Simulation summary

rev-vdW-DF2 predicts that a bilayer of GaSe-type GaInS2 (S-Ga-In-S from the bottom) in AbbA CaaC stacking (sites lettered from the bottom, anions in capitals) (remark: not checked against measurements) has a valence band maximum relative to the vacuum above of -6.544 eV and a conduction band minimum relative to the vacuum above of -5.216 eV. r2SCAN+rVV10 on r2SCAN geometries gives an interstitial Ta atom in OSG (SiCOH) with two methyl groups per three Si atoms (charge 0, mean over cells' lowest sites) (remark: not checked against measurements; the glass is a bond-switching model) a solution energy (against bulk Ta) of 3.99 eV and a solution energy (against a free Ta atom) of -4.32 eV.